Calculated properties

Within r²SCAN, MgN<sub>4</sub>W<sub>2</sub>Zn (No. 164) is found to have a mean Bader charge on magnesium atoms of 1.71 e, a mean Bader charge on zinc atoms of 1.20 e, a mean Bader charge on tungsten atoms of 1.82 e and a mean Bader charge on nitrogen atoms of -1.64 e.

Within r2SCAN+rVV10, AlBaBi<sub>2</sub>Li (No. 119) is found to have a mean Bader charge on lithium atoms of 0.86 e, a mean Bader charge on barium atoms of 1.32 e, a mean Bader charge on aluminum atoms of 1.18 e and a mean Bader charge on bismuth atoms of -1.68 e.

Within r²SCAN, AgBiO3 (C2/m) is found to have a mean Bader charge on silver atoms of 0.73 e, a mean Bader charge on bismuth atoms of 2.51 e and a mean Bader charge on oxygen atoms of -1.08 e.

NbRu<sub>4</sub>Y<sub>3</sub> (No. 123) was studied in r²SCAN, where its mean Bader charge on yttrium atoms equals 1.50 e, its mean Bader charge on niobium atoms equals 1.24 e and its mean Bader charge on ruthenium atoms equals -1.43 e.

C<sub>10</sub>H<sub>18</sub>I<sub>2</sub>O<sub>4</sub>Sn (No. 15) was studied in r2SCAN+rVV10, where its mean Bader charge on tin atoms equals 1.66 e, its mean Bader charge on hydrogen atoms equals 0.05 e, its mean Bader charge on carbon atoms equals 0.33 e, its mean Bader charge on oxygen atoms equals -1.20 e and its mean Bader charge on iodine atoms equals -0.54 e.

Within r²SCAN, Ni3Sb2S2 (I213) is found to have a mean Bader charge on nickel atoms of 0.17 e, a mean Bader charge on antimony atoms of 0.40 e and a mean Bader charge on sulfur atoms of -0.65 e.

AlFeRh<sub>6</sub> (No. 12) was studied in r²SCAN, where its mean Bader charge on iron atoms equals 0.74 e, its mean Bader charge on rhodium atoms equals -0.46 e and its mean Bader charge on aluminum atoms equals 1.99 e.

Within r²SCAN, Sr(N3)2 (Fddd) is found to have a mean Bader charge on strontium atoms of 1.67 e and a mean Bader charge on nitrogen atoms of -0.28 e.

Within r2SCAN+rVV10, C<sub>11</sub>H<sub>9</sub>F<sub>3</sub>N<sub>2</sub>O<sub>3</sub> (No. 2) is found to have a mean Bader charge on carbon atoms of 0.38 e, a mean Bader charge on hydrogen atoms of 0.09 e, a mean Bader charge on oxygen atoms of -0.71 e, a mean Bader charge on nitrogen atoms of -0.43 e and a mean Bader charge on fluorine atoms of -0.68 e.

Fe<sub>4</sub>Ge<sub>4</sub>Tm<sub>3</sub> (No. 71) was studied in r²SCAN, where its mean Bader charge on thulium atoms equals 1.56 e, its mean Bader charge on iron atoms equals -0.02 e and its mean Bader charge on germanium atoms equals -1.15 e.

AuBiLa (No. 166) was studied in r2SCAN+rVV10, where its mean Bader charge on lanthanum atoms equals 1.60 e, its mean Bader charge on gold atoms equals -0.96 e and its mean Bader charge on bismuth atoms equals -0.63 e.

Within r2SCAN+rVV10, Ge<sub>2</sub>SnTe<sub>3</sub> (No. 164) is found to have a mean Bader charge on tin atoms of 0.67 e, a mean Bader charge on germanium atoms of 0.43 e and a mean Bader charge on tellurium atoms of -0.51 e.

LaO<sub>4</sub>Sc<sub>2</sub> (No. 63) was studied in r²SCAN, where its mean Bader charge on lanthanum atoms equals 1.89 e, its mean Bader charge on scandium atoms equals 1.93 e and its mean Bader charge on oxygen atoms equals -1.44 e.

Within r²SCAN, Sr3As4S9 (Pna21) is found to have a mean Bader charge on strontium atoms of 1.56 e, a mean Bader charge on arsenic atoms of 0.90 e and a mean Bader charge on sulfur atoms of -0.92 e.

C<sub>16</sub>H<sub>18</sub>N<sub>4</sub>Na<sub>2</sub>O<sub>12</sub>V<sub>2</sub> (No. 2) was studied in r2SCAN+rVV10, where its mean Bader charge on sodium atoms equals 0.89 e, its mean Bader charge on vanadium atoms equals 2.24 e, its mean Bader charge on carbon atoms equals 0.32 e, its mean Bader charge on oxygen atoms equals -1.14 e, its mean Bader charge on nitrogen atoms equals -0.89 e and its mean Bader charge on hydrogen atoms equals 0.32 e.

BrCl<sub>2</sub>Pu (No. 9) was studied in r2SCAN+U, where its mean Bader charge on plutonium atoms equals 2.04 e, its mean Bader charge on bromine atoms equals -0.64 e and its mean Bader charge on chlorine atoms equals -0.70 e.

Within r²SCAN, AgGa<sub>7</sub>Sr<sub>2</sub> (No. 115) is found to have a mean Bader charge on strontium atoms of 1.38 e, a mean Bader charge on silver atoms of -0.53 e and a mean Bader charge on gallium atoms of -0.32 e.

C<sub>14</sub>H<sub>12</sub>BBrN<sub>2</sub>O<sub>2</sub> (No. 12) was studied in r2SCAN+rVV10, where its mean Bader charge on carbon atoms equals 0.10 e, its mean Bader charge on hydrogen atoms equals 0.17 e, its mean Bader charge on boron atoms equals 2.30 e, its mean Bader charge on oxygen atoms equals -1.47 e, its mean Bader charge on nitrogen atoms equals -1.32 e and its mean Bader charge on bromine atoms equals -0.11 e.

B<sub>4</sub>CrDy (No. 55) was studied in r²SCAN, where its mean Bader charge on dysprosium atoms equals 1.66 e, its mean Bader charge on chromium atoms equals 0.90 e and its mean Bader charge on boron atoms equals -0.64 e.

CsF<sub>5</sub>U (No. 74) was studied in r2SCAN+U, where its mean Bader charge on cesium atoms equals 0.95 e, its mean Bader charge on uranium atoms equals 2.83 e and its mean Bader charge on fluorine atoms equals -0.76 e.

S<sub>4</sub>SeTl<sub>2</sub> (No. 12) was studied in r2SCAN+rVV10, where its mean Bader charge on thallium atoms equals 0.63 e, its mean Bader charge on selenium atoms equals 0.22 e and its mean Bader charge on sulfur atoms equals -0.37 e.

Within r²SCAN, C14 Mn<sub>2</sub>Ta is found to have a mean Bader charge on tantalum atoms of 0.59 e and a mean Bader charge on manganese atoms of -0.30 e.

Within r²SCAN, Cd<sub>2</sub>MgO<sub>6</sub>Te (No. 14) is found to have a mean Bader charge on magnesium atoms of 1.78 e, a mean Bader charge on cadmium atoms of 1.35 e, a mean Bader charge on tellurium atoms of 3.43 e and a mean Bader charge on oxygen atoms of -1.32 e.

Within r²SCAN, Ga<sub>4</sub>HfRh<sub>5</sub> (No. 123) is found to have a mean Bader charge on hafnium atoms of 1.58 e, a mean Bader charge on rhodium atoms of -0.84 e and a mean Bader charge on gallium atoms of 0.65 e.

BaRu<sub>4</sub>Si<sub>4</sub> (No. 86) was studied in r²SCAN, where its mean Bader charge on barium atoms equals 1.27 e, its mean Bader charge on ruthenium atoms equals -0.87 e and its mean Bader charge on silicon atoms equals 0.55 e.

CuPdSe4 (C2/m) was studied in r²SCAN, where its mean Bader charge on copper atoms equals 0.49 e, its mean Bader charge on palladium atoms equals 0.28 e and its mean Bader charge on selenium atoms equals -0.19 e.

GeLa<sub>2</sub>Si<sub>3</sub> (No. 25) was studied in r²SCAN, where its mean Bader charge on lanthanum atoms equals 1.43 e, its mean Bader charge on germanium atoms equals -0.86 e and its mean Bader charge on silicon atoms equals -0.67 e.

Sr2RhIrSi2 (P-4m2) was studied in r2SCAN+rVV10, where its mean Bader charge on strontium atoms equals 1.21 e, its mean Bader charge on rhodium atoms equals -0.94 e, its mean Bader charge on iridium atoms equals -1.73 e and its mean Bader charge on silicon atoms equals 0.12 e.

Cs<sub>2</sub>GdO<sub>4</sub>Y (No. 164) was studied in r²SCAN, where its mean Bader charge on cesium atoms equals 0.78 e, its mean Bader charge on gadolinium atoms equals 2.08 e, its mean Bader charge on yttrium atoms equals 2.19 e and its mean Bader charge on oxygen atoms equals -1.46 e.

Within r2SCAN+U+rVV10, C<sub>6</sub>H<sub>12</sub>N<sub>2</sub>NiO<sub>6</sub> (No. 4) is found to have a mean Bader charge on nitrogen atoms of -1.17 e, a mean Bader charge on hydrogen atoms of 0.28 e, a mean Bader charge on nickel atoms of 1.29 e, a mean Bader charge on carbon atoms of 0.86 e and a mean Bader charge on oxygen atoms of -1.25 e.

Within r²SCAN, LaScIn6 (P4/mmm) is found to have a mean Bader charge on lanthanum atoms of 1.21 e, a mean Bader charge on scandium atoms of 1.37 e and a mean Bader charge on indium atoms of -0.43 e.

AlRb<sub>3</sub>S<sub>3</sub> (No. 12) was studied in r2SCAN+rVV10, where its mean Bader charge on rubidium atoms equals 0.81 e, its mean Bader charge on aluminum atoms equals 2.33 e and its mean Bader charge on sulfur atoms equals -1.58 e.